[r2SCAN] MnP-type NiSi in Pnma, (001) surface, 11.2 Å film: E_vac − E_F = 4.50 eV [expt.: NiSi (Pnma): work function 4.84 eV]
[PBEsol] LaFe2Ge2 in I4/mmm, No. 139, (100) facet, 8.2 Å thick film (remark: doubtful): mean density of states in a window of roughly ±0.2 eV centred on E_F = 1.438 states/eV per atom
[PBE] OsSi in R3, No. 146, Ir-on-Os substitution (Ir_Os) (site 2 of 2), doped with 12.5% iridium and biaxially strained by +1% in the (111) plane (remark: doubtful: the moment doesn't fit the electron count, so bands are partly filled on this k-mesh): total spin magnetic moment of the cell = 0.740 Bohr magnetons, max. atomic spin moment m_s = 0.119 Bohr magnetons
[PBE] Ba2LaNbO6 in C2/m, (010) surface, 12.3 Å film: valence band maximum below the vacuum level = 4.97 eV
[PBE0@PBE] SbBr3 in C2/m, No. 12, Cl-on-Br substitution (Cl_Br) (site 2 of 2), 1-in-24 replacement: theoretical width of the largest electronic gap close to E_F = 3.699 eV, theoretical energy gap between occupied and unoccupied states = 3.699 eV
[PBE] SiGe in Pmma, No. 51, (100) facet, 9.8 Å layer with hydrogen surface passivation (remark: doubtful: it includes the strain energy of another functional's geometry): surface energy referenced to the bulk and molecular H2 = 0.190 J m-2
[PBEsol] Ni4GeSi3 in Pmm2: formation enthalpy = -0.47 eV atom⁻¹
[mBJ] Cs4Ga3BSe12 in P1, No. 1: hole effective mass m_h* harmonically averaged over directions = 2.771 m0
[PBEsol] KNaBi8O12I2 in Immm, No. 71: avg. distance from Na to its 12 NNs = 3.429 Å
[HSE06] TiGe2O6 in C2, No. 5: theoretical energy band gap = 6.00 eV
[LDA] Sc8Cu3AgAl4 in Pm-3m, No. 221: V/N = 17.8 Å^3/atom
[PBE] Pt2Mo-type VNi2 in Immm, (001) surface, 18.8 Å film (remark: doubtful: it includes the strain energy of another functional's geometry): surface energy σ = 2.66 J m-2